Calculated properties

Formula, Case, Theory, Remark, Result
clean w-ZnO(10-10), "etch step CH3F(g) → CH3 (on 1 O) + F (on 2 Zn) (CH3F breaking its C-F bond), simulation box with 1.34 nm² in-plane area", r2SCAN+rVV10, charges from the smooth valence density, Bader charge on the reacting Zn in the TS 1.32 e; Bader charge on the reacting O in the TS -1.14 e; Bader charge on the reacting C in the TS 0.07 e; Bader charge on the reacting F in the TS -0.67 e
amorphous InGaZnO4 (bare surface), "etch step CF3I(g) → CF3 (on 1 O) + I (on 2 Zn) (CF3I breaking its C-I bond), simulation box with 1.16 nm² in-plane area", r2SCAN+rVV10, one patch of a glass that a learned potential made; charges from the smooth valence density, Bader charge on the reacting Zn in the TS 1.19 e; Bader charge on the reacting O in the TS -1.13 e; Bader charge on the reacting C in the TS 2.23 e; Bader charge on the reacting I in the TS -0.27 e
ZnF2(110), "ligand transfer F* + SiCl4 → Cl* + SiFCl3, which hands Cl to a top Zn atom (originally bonded to 5 F), periodic surface cell, 1.65 nm² in area", r2SCAN+rVV10, -, Bader charge on the reacting Zn atom in the transition state 1.49 e; Bader charge on the reacting F atom in the transition state -0.82 e; Bader charge on the reacting Si atom in the transition state 3.02 e; Bader charge on the reacting Cl atom in the transition state -0.69 e